Calculated properties

rocksalt TiC [Fm-3m, No. 225] was studied in derived from ABINIT (r2SCAN) and from the RPA on formation and cohesion (on PBE's orbitals), where its correction by the RPA to the formation energy equals 0.03 eV per atom.
Within r2SCAN, ZnIr2Tb2 [Immm, No. 71] is found to have a density of 12.78 g/cm³ and a states at Fermi level of 0.463 per eV per atom.
Within r2SCAN+rVV10, Nb3K3Si2O13 [P-62m, No. 189] is found to have a net magnetic moment of 0.00 μB per atom.
Within r2SCAN, BeNiP [F-43m, No. 216] is found to have a formation energy of -0.44 eV per atom.